Calculated properties

Crystal; Space group; Case; Theory; Remark; Electron affinity (EA) [eV]
ordered ScOCl₀.₅Br₀.₅; Pmm2, no. 25; two-dimensional (2D) nanosheet, N = 3 layers; DFT (LDA); doubtful; 4.74
Pb2CGe; R3m; (11-20) surface, 4.0 Å film; DFT-PBEsol; -; 4.00
barium pyrovanadate; C2/m, no. 12; (110) surface plane, 12.3 Å thick film; vdW-DF3-opt2; -; 2.35
RhLiSe₂; P3̄m1, no. 164; (101̄0) surface plane, 6.5 Å thick film; DFT-HSE06; -; 5.15
Cu₂BeI₄; I4̄2m, no. 121; (101) surface plane, 5.3 Å thick film; WC; -; 2.66
silicon diphosphide; -; Ge dopant on a P site (site 2 of 4) in a sheet, 1 in every 32 substituted; DFT-PBEsol; -; 5.02
CrTl₂AgCl₆; C2/m, no. 12; (010) surface plane, 13.8 Å thick film; DFT-r2SCAN; -; 5.13
VNiO₄; C2/m, no. 12; (001) surface plane, 6.0 Å thick film; DFT-r2SCAN; -; 6.96